## GaN (space group P63mc), S on N's site at the threading edge (a-type) dislocation, Burgers vector 1/3⟨11-20⟩, line along [0001], glide plane (1-100), core structure: 8 ring, one defect per 10.4 Å of line
r²SCAN results
remark: this method missed its lab check in Si; the clean core has a lower form, which was corrected for; the core shifts or is rebuilt, so it depends on the defects' spacing
defect–dislocation interaction energy at defect charge q = +1, with attraction counted as positive: 2.04 eV

## GaAs (space group F-43m), Sn on Ga's site at the As core of the 30° Shockley partial, Burgers vector 1/6⟨112⟩, line along ⟨110⟩, glide plane (111), core structure: glide set, with its core atoms paired along the line, one defect per 16.0 Å of line
dielectric-dependent r2SCAN hybrid on r2SCAN geometries results
remark: the same calculation in r2SCAN missed its lab check in Si; the core shifts or is rebuilt, so it depends on the defects' spacing; includes the potential of a charged line, which depends on the cell
defect–dislocation interaction energy at E_F = E_g/2 above the VBM, attraction counted as positive, charge -1 at the core and +1 in bulk: 0.14 eV

## SiC (silicon carbide) (space group F-43m), B_i at the Si-terminated core of the Lomer dislocation, Burgers vector 1/2⟨110⟩, line along ⟨110⟩, glide plane (001), core structure: 5/7 ring, one defect per 12.3 Å of line
HSE06 on r2SCAN geometries results
remark: the same calculation in r2SCAN missed its lab check in Si; the crystal between the cell's cores is strongly sheared
segregation energy to the dislocation with E_F at VBM + 0.34 eV, sign chosen so that positive means attraction: 2.17 eV
segregation energy to the dislocation with E_F at VBM + 2.18 eV, sign chosen so that positive means attraction: 4.80 eV

## GaSb (space group F-43m), Si on Sb's site at the Sb core of the 90° Shockley partial, Burgers vector 1/6⟨112⟩, line along ⟨110⟩, glide plane (111), core structure: glide set, with the double-period reconstruction, one defect per 17.3 Å of line
dielectric-dependent r2SCAN hybrid on r2SCAN geometries results
remark: the same calculation in r2SCAN missed its lab check in Si; includes the potential of a charged line, which depends on the cell; an electronic state is unsure
defect–dislocation interaction energy at defect charge q = -1, with attraction counted as positive: 0.40 eV

## Au (gold) (space group Fm-3m), He on an interstitial site at the 90° (edge) 1/2⟨110⟩ dislocation, slip vector 1/2⟨110⟩ on (111), line sense along ⟨112⟩, one defect per 10.0 Å of dislocation length
GGA-PBEsol results
remark: the same calculation in r2SCAN missed its lab check in other metals
dislocation binding energy E_b (E_b > 0 means attraction): 1.24 eV

## InP (indium phosphide) (space group F-43m), Li interstitial at the In-core 90° Shockley partial dislocation, Burgers vector 1/6⟨112⟩, line along ⟨110⟩, glide plane (111), core structure: glide set, with the double-period reconstruction, one defect per 16.7 Å of line
dielectric-dependent r2SCAN hybrid on r2SCAN geometries results
remark: the same calculation in r2SCAN missed its lab check in Si; includes the potential of a charged line, which depends on the cell
defect–dislocation interaction energy at defect charge q = +1, with attraction counted as positive: 0.36 eV

## Si (space group Fd-3m), interstitial As at the perfect screw dislocation, Burgers vector 1/2⟨110⟩, line along ⟨110⟩, core structure: glide set, reconstructed with a double period, one defect per 15.4 Å of line
r²SCAN results
remark: this method missed its lab check
segregation energy to the dislocation with E_F at VBM + 0.21 eV, sign chosen so that positive means attraction: 3.28 eV
segregation energy to the dislocation with E_F at VBM + 0.57 eV, sign chosen so that positive means attraction: 3.58 eV

## Ta (tantalum) (space group Im-3m), Ru_Ta at the 71° mixed 1/2⟨111⟩ dislocation, slip vector 1/2⟨111⟩ on (110), line sense along ⟨111⟩, one defect per 8.5 Å of dislocation length
GGA-PBEsol results
remark: the same calculation in r2SCAN missed its lab check
dislocation binding energy E_b (E_b > 0 means attraction): 0.29 eV

## GaP (space group F-43m), Ni on Ga's site at the perfect screw dislocation, Burgers vector 1/2⟨110⟩, line along ⟨110⟩, core structure: glide set, reconstructed with a double period, one defect per 15.4 Å of line
HSE06 on r2SCAN geometries results
remark: the same calculation in r2SCAN missed its lab check in Si
defect–dislocation interaction energy at defect charge q = -1, with attraction counted as positive: 0.46 eV
defect–dislocation interaction energy at defect charge q = 0, with attraction counted as positive: 0.66 eV
defect–dislocation interaction energy at defect charge q = -2, with attraction counted as positive: 0.76 eV

## Ag (silver) (space group Fm-3m), substitutional Cu (Ag site) at the 1/2⟨110⟩ dislocation of edge character, slip vector 1/2⟨110⟩ on (111), line sense along ⟨112⟩, one defect per 9.9 Å of dislocation length
GGA-PBEsol results
remark: the same calculation in r2SCAN missed its lab check
dislocation binding energy E_b (E_b > 0 means attraction): 0.16 eV

## ZnSe (zinc selenide) (space group F-43m), nitrogen on the selenium sublattice at the Se-core 30° Shockley partial dislocation, Burgers vector 1/6⟨112⟩ on the (111) glide plane, line ∥ ⟨110⟩, lowest core energy found, defect spacing 16.0 Å along the line
HSE06 on r2SCAN geometries results
remark: the same calculation in r2SCAN missed its lab check in Si; only the best place tried, as it's hardly bound or is repelled; includes the potential of a charged line, which depends on the cell
defect–dislocation interaction energy at E_F = E_g/2 above the VBM, attraction counted as positive, charge +1 at the core and -1 in bulk: 0.21 eV

## ZnO (space group P63mc), Zn vacancy at the threading edge (a-type) dislocation, Burgers vector 1/3⟨11-20⟩, line along [0001], glide plane (1-100), core structure: 8 ring, one defect per 10.4 Å of line
r²SCAN results
remark: this method missed its lab check in Si; the core shifts or is rebuilt, so it depends on the defects' spacing
segregation energy to the dislocation with E_F at VBM + 0.18 eV, sign chosen so that positive means attraction: 2.46 eV
segregation energy to the dislocation with E_F at VBM + 1.19 eV, sign chosen so that positive means attraction: 2.07 eV

## AlN (space group P63mc), Al vacancy at the perfect basal screw dislocation, Burgers vector 1/3⟨11-20⟩, line along ⟨11-20⟩, core structure: shuffle set, in the middle of a six-membered ring, one defect per 12.4 Å of line
HSE06 on r2SCAN geometries results
remark: the same calculation in r2SCAN missed its lab check in Si; the core shifts or is rebuilt, so it depends on the defects' spacing
segregation energy to the dislocation with E_F at VBM + 0.27 eV, sign chosen so that positive means attraction: 5.20 eV
segregation energy to the dislocation with E_F at VBM + 5.28 eV, sign chosen so that positive means attraction: 2.22 eV